Calculated properties

gaseous Fe(CO)3(py), name: tricarbonyl(pyridine)iron | ωB97M-V without VV10//ωB97X-D3(BJ) | electric dipole moment 8.42 D
Rh(acac)3* → Rh(CH3C(O)CHC(CH2)O)(acac)2* + H* step on rhodium (211) bearing 1.1 adsorbed acetylacetonate per nm², 1.78 nm² cell, acac: acetylacetonate | optB88-vdW//rev-vdW-DF2 (remark: the same calculation in rev-vdW-DF2 missed its lab check on clean surfaces' barriers; the barrier may be too high, as the path starts above the reactants' lowest state) | activation energy from the adsorbed reactant 1.04 eV | transition-state energy relative to that on the clean surface, both referenced to the gas phase 0.44 eV
ScF3(100) (5-fold-coordinated site), top Sc atom (originally bonded to 5 F) carrying 3 OH (the surface has 3 F fewer), 1.62 nm² surface cell | r²SCAN+rVV10 (remark: includes a rearrangement of the surface) | Bader charge on Sc 2.23 e | total ligand charge from Bader analysis -2.01 e | outward relaxation of the Sc atom 0.01 Å | minimum Sc-surface bond length 2.03 Å | Nb(Sc–surface), remaining 3
OH-terminated α-cristobalite SiO2(101) with 4.9 single Si-OH groups per nm², band of the torsion of OH bonded to Si (one mode per cell) at the reacting site before the step Hf-O-H* + SiH(NMe2)3 → Hf-O-SiH(NMe2)2* + HNMe2 (earlier: HfCl4 binds at O-H and loses Cl as HCl, then H2O replaces the grafted group's Cl with OH, releasing HCl (three times)), cell area 1.6 nm² | PBEsol (remark: not checked against measurements; rough, from few k-points) | per-cell infrared absorption intensity summed over x and y in the surface plane 77 km/mol
a-In–Ga–Zn–O with cation ratio In:Ga:Zn = 5:1:6, O atom (neighbours Zn at 1.86 Å (which has 3 O), In at 2.07 Å (4 O), In at 2.11 Å (5 O); 2.5 Å from the defect) at an O vacancy holding one H (charge +1; as H on metal; the missing O was bonded to 3 In and 1 Ga; nearest metals Ga at 1.7 Å, In at 2.4 Å, In at 2.4 Å, In at 2.8 Å and Zn at 3.5 Å) | HSE06 ΔSCF on r²SCAN geometries (remark: not checked against measurements; a learned potential made the glass; without the cell's charged background, about 0.2 eV higher per unit of positive charge) | O 1s core-level binding energy shift relative to the O average in the defect-free film 0.11 eV
adsorbate-free Cu (111) facet, C atom (bonded to 3 H and N; one of 4 alike) of intact adsorbed W(NtBu)2(NMe2)2, surface coverage 0.67 nm⁻² | r²SCAN ΔSCF on r²SCAN+rVV10 geometries (remark: not checked against measurements) | core-level C 1s binding-energy shift (relative to C bonded to 3 H and N in gaseous W(NtBu)2(NMe2)2, after adding the adsorbate-free surface's work function) -0.53 eV | initial-state part of the C 1s shift (relative to C bonded to 3 H and N in gaseous W(NtBu)2(NMe2)2, after adding the adsorbate-free surface's work function) 1.61 eV | final-state (screening) part of the C 1s shift (relative to C bonded to 3 H and N in gaseous W(NtBu)2(NMe2)2, after adding the adsorbate-free surface's work function) -2.14 eV
Ni(111) (clean surface), ordered monolayer of the sulfonic acid C6H6O3S (R-SO3H → RSO3* + ½ H2, R = phenyl), packing density 3.21 molecules/nm², 1 per supercell | rev-vdW-DF2 (remark: this kind of calculation missed its lab check) | film thickness from the topmost atom of the uncoated substrate to the topmost atom of the monolayer, ignoring hydrogen 5.8 Å
tetragonal HfSiO4 in I4_1/amd, H_i–Si_Hf pair, charge +2, spin 1/2, about C1 symmetry, nucleus: O with 1 Si at 1.61 Å and 2 Hf at 2.11 to 2.26 Å, 2.61 Å from the atom with the most spin | HSE06 | smallest-magnitude principal value of the ¹⁷O hyperfine tensor 5.08 MHz | oxygen-17 hyperfine interaction tensor eigenvalue with the middle absolute value 5.20 MHz | oxygen-17 hyperfine interaction tensor eigenvalue farthest from zero -18.3 MHz | core-polarization contribution to the ¹⁷O isotropic hyperfine coupling constant 6.37 MHz
beta-Ga2O3 in C2/m, Li on Ga's site next to S on O's site, charge +1, spin 1/2, on the Ga site with 4 O at a mean 1.84 Å and the O site with 3 Ga at a mean 1.91 Å, about C1 symmetry, nucleus: Ga with 5 O at 1.93 to 2.07 Å and 1 S at 2.38 Å, 2.38 Å from the atom with the most spin | DD-PBE0 on HSE06 geometries (remark: this charge is never the stable one; the sign means little, as η is near 1) | nuclear quadrupole coupling constant (NQCC) of gallium-69 8.81 MHz
elementary step (CH3)2NNH2* → CH3N(CH2)NH2* + H* on F-covered Mo(110) with 10.7 preadsorbed F atoms per nm², surface cell area 1.12 nm² | r²SCAN+rVV10//rev-vdW-DF2 (remark: the same calculation in rev-vdW-DF2 missed its lab check on clean surfaces' barriers; the layer has a lower arrangement that the search missed; the barrier may be too high, as the path starts above the reactants' lowest state; the layer rearranges into a higher form than its reference, and a lower one may exist; any barrier to entering the layer is left out) | transition-state level on the energy profile, with the gas-phase reactant as zero -1.35 eV
AlN(10-10) with coadsorbed NH2 and H, one on each first-layer Al and N atom, respectively, N atom (in CH6AlN2; bonded to H, N and Al; accepting 2 H bonds from N, donating an H bond to N) of the adsorbed product of the step N-AlMe2* + N2H4 → N-AlMe(NHNH2)* + CH4 (earlier: AlMe3 monomer binds at N-H and loses Me as CH4), surface coverage 1.08 nm⁻² | HSE06 ΔSCF on r²SCAN+rVV10 geometries (remark: its lab check passed, but had no case like this; the product may have lower forms) | EB(N 1s) (adsorbate-free surface E_vac = 0, calibrated to one experimental line) 402.35 eV | ΔBE(N 1s) vs. the substrate peak 1.41 eV
alpha-Al2O3 in R-3c, Zr_Al–C_O pair, charge +1, C1 symmetry, local vibrational mode: the only one | PBEsol at r²SCAN's lattice (remark: its lab check passed, but had no case like this; may lie within the host's longitudinal optical band) | harmonic wavenumber for a supercell of 80 lattice sites with single-k-point sampling 923 cm-1
the reaction SiHCl2* → SiCl2* + H* on Si-terminated HfSi(210) (axes b < c < a) | rev-vdW-DF2 (remark: not checked against measurements) | energy change of the surface reaction, each species adsorbed on its own 0.18 eV
CH3NCH2 adsorbed on Al-terminated θ-CuAl2(001) precovered with 13.7 O per nm², 1.46 nm² cell | rev-vdW-DF2 (remark: the surface itself rearranges; the layer has a lower arrangement that the search missed; may include a further rebuilding of the surface) | shortest C-Al distance (adsorbate C, surface Al) 2.05 Å | shortest N-Al distance (adsorbate N, surface Al) 1.99 Å | maximum C-H bond length within the adsorbate 1.11 Å | maximum C-N bond length within the adsorbate 1.52 Å
interstitial H in amorphous In-W oxide (In:W = 14:1), 156-atom sample no. 5, Fermi level at the conduction band minimum, against ½H2 | DD-PBE0 (remark: a learned potential made the glass; not checked against measurements) | defect formation energy at the lowest-energy site, q = +1 -1.28 eV | most-stable-site formation energy (charge -1, only hydridic H counted at -1) 0.73 eV | formation energy of the charge -1 defect at its most stable site as an OH group with two electrons trapped alongside -0.10 eV
amorphous Ga-Zn oxide (Ga:Zn = 2:1), O atom (neighbours Ga at 1.84 Å (which has 4 O), Ga at 1.84 Å (5 O), Zn at 2.05 Å (4 O)), defect-free, quenched sample 5, 1 eV broadening, energy scale calibrated to ZnO's measured peak | r²SCAN with a full core hole (remark: not checked against measurements; a learned potential made the glass) | oxygen K-edge photoabsorption cross section at peak 1 of 2 0.94 Mb | O K-edge XANES peak height (absolute cross section, 2nd of 2 peaks) 1.05 Mb
orthorhombic Si2CN4 in Aea2, Pt_Si center | DD-RSH-CAM (remark: the carriers may be the host's own; a charge may not be stable) | lowest stable charge state -4 e
a-In–Ga–Zn–O with cation ratio In:Ga:Zn = 4:1:1, In atom (bonded to 6 O at 2.10 to 2.21 Å), quenched, defect-free, sample ID 7 | LAK on r²SCAN geometries (remark: such values missed their lab check, which had only other elements; a learned potential made the glass) | nuclear quadrupole interaction constant C_Q(¹¹⁵In) -101 MHz
GaN(10-10) with NH2 and H coadsorbed on all surface Ga and N sites, respectively (one per site), reaction N-H* + WF6 → N-WF5* + HF (first ligand exchange), 0.99 nm² supercell | HSE06-D3(BJ)//r²SCAN+rVV10 (remark: other bonds change too) | calculated electronic gap of the thin slab model with its surface states in the TS structure 3.61 eV | calculated band gap of the thin slab after the reaction step (surface states included, any gas-phase product removed) 3.60 eV | E_HOMO − E_vac of the slab after the reaction step with any gaseous product removed -7.77 eV | E_LUMO of the reacted slab vs. vacuum (any gas-phase product removed) -4.17 eV
reaction H2O2* → 2 OH* on Ir(111) precovered with 1.9 hfac per nm², 1.61 nm² cell, hfac: hexafluoroacetylacetonate | harmonic transition-state theory on r²SCAN+rVV10//rev-vdW-DF2 (remark: the same calculation in rev-vdW-DF2 missed its lab check on clean surfaces' barriers; the layer rearranges into a higher form than its reference, and a lower one may exist; the saddle has no imaginary mode on a rigid slab; the saddle is mainly another motion than the bond's breaking) | log10(k_rev/s⁻¹) at 300 °C, per site at unit coverages -9.9
NiCl2(10-14) with a single NiCl2 unit added, reaction Ni* + 2 Cl* + 2 NMe3(g) → NiCl2(NMe3)2(g) at the added Ni atom (originally bonded to 4 Cl), 1.44 nm² surface cell | RPBE//r²SCAN+rVV10 (remark: not checked against measurements; its electronic state is in doubt) | ΔE_rxn per atom removed (overall reaction) -0.93 eV
amorphous GaZnO_x (Ga/Zn = 1/5), Zn atom (bonded to 4 O; 2.53 Å from the defect) at an O vacancy (charge +2; the missing O was bonded to 4 Zn; nearest metals Zn at 2.1 Å, Zn at 2.4 Å, Zn at 2.5 Å, Zn at 2.5 Å and Zn at 3.0 Å) | r2SCAN (remark: such values missed their lab check; a learned potential made the glass) | ⁶⁷Zn quadrupole coupling constant (C_Q) -29.7 MHz | EFG tensor asymmetry 0.44
hexagonal La2O3, Hf_La–Al_La pair, energetically preferred configuration in each charge state | r2SCAN (remark: not checked against measurements) | lowest principal value of the defect elastic dipole, q = +1, Fermi energy at the valence-band maximum (expansion positive) -23.5 eV | intermediate principal double-force moment of the defect (elastic dipole, positive = expansive), charge +1, Fermi level at the top of the valence band -18.3 eV | largest elastic dipole eigenvalue at charge +1, Fermi energy at the valence-band maximum (positive if the lattice expands) 0.8 eV
hydroxylated (-111) surface of monoclinic HfO2 with 2.3 terminal OH/nm² and 2.3 bridging OH/nm², gain peak (mostly the O-H stretch of hydrogen-bonded OH bonded to two Hf) in the infrared difference spectrum (after less before, reacting groups only, field normal to the surface, 20 cm-1 line width) of the step OH* + MeSO3H → O3SMe* + H2O, cell area 1.3 nm² | r²SCAN+rVV10 (remark: not checked against measurements; the product may have lower forms) | IR intensity increase ΔI per cell, as one line of the same peak height 74 km/mol